Li2HfN2 (P-3m1): calculated and measured properties

### Lattice constant a
| source | value | notes |
|---|---|---|
| r2SCAN | 3.235 Å | calculated |
| PBE | 3.256 Å | calculated |
| lab | 3.253 Å | hexagonal |

### Lattice constant c
| source | value | notes |
|---|---|---|
| r2SCAN | 5.421 Å | calculated |
| PBE | 5.464 Å | calculated |
| lab | 5.457 Å | hexagonal |